Simulation summary

Ni₈PtPdCo₂ (C2/m, monoclinic) | DFT (r2SCAN) | bulk modulus B: 208 GPa
CaMg3Al8 (P3m1), Sn substituting for Al (site 4 of 4), 1 in 24 | hybrid DFT (HSE06) (remark: doubtful: it includes the strain energy of another functional's geometry) | ΔE_sub: 0.28 eV
Mo₃TiSe₈ (P6̄m2, hexagonal), iodine-on-selenium substitution (site 2 of 4), 1 in every 24 substituted | r2SCAN+D3(BJ) | unit-cell parameter a: 3.350 angstrom | unit-cell edge length c: 25.96 angstrom | ⟨dNN⟩ (dopant site, 3-fold coordination): 2.786 angstrom | relative change in mean atomic volume: 0.993 %
BaO₂ (Cmce, orthorhombic), neutral barium-site vacancy (site 2 of 2), O-rich environment, 24 atoms per supercell | r2SCAN+D3(BJ)-ATM | energy of formation: 1.35 eV